Simulation summary

formula & system & method & remark & harmonic wavenumber (intensity-weighted mean) [cm-1] & harmonic wavenumber with D in place of H [cm-1] \\
\hline
amorphous SiO2 slab bearing 4.1 OH per square nanometer of surface & band of the antisymmetric Si-O stretch of OH bonded to Si (mixed with the Si-O stretch of O bonded to Hf and Si; 2 modes per cell) at the reacting site before the step O-H* + (O)2Hf(NEtMe)2* → (O)3Hf(NEtMe)* + HNEtMe (earlier: Hf(NEtMe)4 binds at O-H and loses NEtMe as HNEtMe, then the grafted group loses NEtMe as HNEtMe to another O-H), slab model with a cell area of 1.5 nm² & r2SCAN+rVV10 & such values missed their lab check in r2SCAN+rVV10; one small patch, and a learned potential made the glass & 1025 & 1017 \\